Calculated properties

Nb2WReSe8 (space group Pmm2)
functional: DFT (r2SCAN)
remark: doubtful: it includes the strain energy of another functional's geometry
heat of formation: -0.69 eV atom⁻¹

MgCu2F8 (space group I422)
functional: PET-MAD-S 1.6 (machine-learned potential)
GH: 21.01 GPa
E_Hill: 55.88 GPa
elastic constant C11: 61.37 GPa
elastic constant C12: 51.58 GPa
elastic constant C13: 34.17 GPa
elastic constant C33: 148.7 GPa

tetragonal Ca2VO4 (space group I-42d, tetragonal), spin-polarized, FM
functional: LDA+U
highest spin moment of any atom: 0.937 Bohr magnetons

orthorhombic ZnPt4Ni2Pd2 (space group Imm2, orthorhombic)
functional: DFT (r2SCAN)
heat of formation: -0.18 eV atom⁻¹